Calculations on a neutral O vacancy defect (site 2 of 3) in Sn3GeO8 (C222) (36 atoms per supercell) with HISS yield a computed largest gap near EF of 2.480 eV and a computed HOMO-LUMO gap of 2.480 eV.
Calculations on the (110) facet of Hf4CoAg (P4/mmm) (8.9 Å thin film) with PBEsol yield a specific surface energy of 2.0 J/m2.
Calculations on SrCoRuGe2 (I-4m2) with PET-OMat-S (machine-learned potential) yield a lowest optical phonon frequency at Γ (imaginary shown as negative) of 121.5 1/cm.
With HSE12s, we obtain for the (11-20) facet of LaNiCuGa (R3m) (4.2 Å thin film) (remark: doubtful: it includes the strain energy of another functional's geometry) a specific surface energy of 1.2 J/m2.
With rev-vdW-DF2, we obtain for CaBiSe2F (P4/nmm) a mean atomic volume of 24 Å³ per atom.
Calculations on Sn on the As site (next to 1 Cs, 3 K and 7 Rb) in CsRb3K2As2 (P3m1) (1/8 substitution) with BLYP+D3(BJ) (remark: doubtful: it includes the strain energy of another functional's geometry) yield a substitution energy E_sub of 1.6 eV.
With r²SCAN+rVV10, we obtain for neutral F at an interstitial site in lithium manganese borate (LiMnBO3) (P-6) (36 atoms per supercell) (remark: not the ground state) a computed HOMO-LUMO gap of 0.289 eV.
With MACE-MPA-0+D3(BJ) (machine-learned potential), we obtain for Na2HOBr (P21/m) an E_f of -1.7 eV per atom.
Calculations on the (11-20) surface of HfInSe2 (R3m) (3.6 Å film) with r2SCAN (remark: doubtful) yield a work function φ of 4.1 eV.
Calculations on the (110) surface of AuCu4 (I4/mmm) (7.7 Å film) with PBEsol yield a work function φ of 4.9 eV.
Calculations on Fe2Pt3 (Fdd2) with mBEEF (remark: doubtful: it includes the strain energy of another functional's geometry) yield an E_f of -0.3 eV per atom.
Calculations on Mo5B2P (I4/mcm) with PET-OMat-S (machine-learned potential) yield a K0 of 266 GPa.